SCAN run on NbP (I41md, No. 109) (remark: doubtful: it includes the strain energy of another functional's geometry) finished: E_f = -1.07 eV/atom
PBEsol run on PtPdGe2 (Pmc21, No. 26) finished: E_f = -0.52 eV/atom
LDA run on 2H-SnS2 (remark: doubtful: it includes the strain energy of another functional's geometry) finished: E_f = -0.50 eV/atom [experiment: formation enthalpy = -154 kJ/mol (298 K)]
PBE run on ordered PdGe0.5Si0.5 (Pmc21, No. 26) finished: E_f = -0.48 eV/atom
MACE-MPA-0 (machine-learned potential) run on GeHf2SnO8 (P-4m2, No. 115) finished: E_f = -2.53 eV/atom
SevenNet-0 (machine-learned potential) run on half-Heusler ScPdSb finished: E_f = -1.05 eV/atom
r2SCAN run on TiBiRu2O6 (R3) finished: E_f = -1.59 eV/atom
PBEsol run on SnGeO4 (Pc) finished: E_f = -1.50 eV/atom